Calculated properties

Nb₃Co₃GeSi₂ (#174) / MACE-MPA-0 (machine-learned potential) / enthalpy of formation -0.57 eV atom⁻¹
WS3 (P4/nmm) / rev-vdW-DF2 (remark: doubtful: it includes the strain energy of another functional's geometry) / enthalpy of formation -0.12 eV atom⁻¹
HfTa₅C₆ (#164) / DFT-PBE (remark: doubtful: it includes the strain energy of another functional's geometry) / enthalpy of formation -0.72 eV atom⁻¹
Sc₃Al₅N₈ (#6) / DFT-PBEsol / enthalpy of formation -1.50 eV atom⁻¹
CaPbTe2 (P4/mmm) / PET-OMAD-S (machine-learned potential) / enthalpy of formation -1.01 eV atom⁻¹
RuNiC (#43) / DFT-PBE / enthalpy of formation 0.20 eV atom⁻¹
ZnHgS₂ (#115) / PBE+D4 / enthalpy of formation -0.57 eV atom⁻¹
Sn₂Bi₂SeTe₄ (#8) / PET-MAD-S 1.6 (machine-learned potential) / enthalpy of formation -0.27 eV atom⁻¹
Ru₃Pd₂Ge₂Si₃ (#65) / WC (remark: doubtful: it includes the strain energy of another functional's geometry) / enthalpy of formation -0.36 eV atom⁻¹
Ru₂AsSi (#225) / rev-vdW-DF2 / enthalpy of formation -0.13 eV atom⁻¹
Cr₃Ir₂₀C₆ (#225) / DFT-PBE / enthalpy of formation 0.58 eV atom⁻¹
Sc₂InGaO₆ (#155), R32 configuration, 100% heteroatomic pairs / optB88-vdW (remark: doubtful: it includes the strain energy of another functional's geometry) / enthalpy of formation -2.86 eV atom⁻¹
ZrMoSe4 (P2/m) / MACE-MPA-0 (machine-learned potential) (remark: doubtful: it includes the strain energy of another functional's geometry) / enthalpy of formation -0.84 eV atom⁻¹
Nb₄VC₂N₃ (#187) / DFT-PBEsol / enthalpy of formation -0.90 eV atom⁻¹
Li₃BiO₄ (#31) / DFT (LDA) (remark: doubtful: it includes the strain energy of another functional's geometry) / enthalpy of formation -1.74 eV atom⁻¹
HfTa₃O₈ (#65) / DFT-PBE (remark: doubtful: it includes the strain energy of another functional's geometry) / enthalpy of formation -2.56 eV atom⁻¹
ScNbCo₂Sn₂ (#160) / PET-OMat-S (machine-learned potential) / enthalpy of formation -0.34 eV atom⁻¹
InAl₅N₆ (#156) / DFT-r2SCAN (remark: doubtful: it includes the strain energy of another functional's geometry) / enthalpy of formation -1.29 eV atom⁻¹
TiCoNiAl (#47) / MACE-MPA-0 (machine-learned potential) (remark: doubtful: it relaxed to a cell whose proportions differ from the given one's by over 8%) / enthalpy of formation -0.52 eV atom⁻¹
NbTiReWS8 (Pmm2) / PBE+D3(BJ) / enthalpy of formation -0.96 eV atom⁻¹
GeCPb₆ (#8) / DFT-PBEsol / enthalpy of formation 0.43 eV atom⁻¹
Fe₂OTe (#11) / DFT-PBE / enthalpy of formation -0.41 eV atom⁻¹
MoSn₃S₇Te (#160) / DFT-PBEsol (remark: doubtful: it includes the strain energy of another functional's geometry) / enthalpy of formation -0.38 eV atom⁻¹
AlSb (F-43m) / PBE+SOC / enthalpy of formation -0.16 eV atom⁻¹ [expt.: formation enthalpy -50.2 kJ/mol, or -0.26 eV/atom (cubic, 298 K)]
LaBiAl2O6 (P42/mcm) / PBE+D3(BJ) (remark: doubtful: it includes the strain energy of another functional's geometry) / enthalpy of formation -2.69 eV atom⁻¹
SrMg₂PAs (#99) / DFT-PBEsol / enthalpy of formation -0.82 eV atom⁻¹
YInN2 (P4/mmm) / DFT-PBEsol / enthalpy of formation -0.86 eV atom⁻¹
PbSnSbCl (#38) / DFT (LDA) / enthalpy of formation -0.36 eV atom⁻¹
Pt₃Fe₂Ni₅ (#123) / WC (remark: doubtful: it includes the strain energy of another functional's geometry) / enthalpy of formation -0.02 eV atom⁻¹
LiBiS₃ (#167) / DFT-PBEsol / enthalpy of formation -0.19 eV atom⁻¹
stannite CuZn2GaSe4 (I-42m) / DFT-r2SCAN / enthalpy of formation -0.71 eV atom⁻¹
Ca₂NH (dicalcium nitride hydride) (#164) / DFT-PBE / enthalpy of formation -0.72 eV atom⁻¹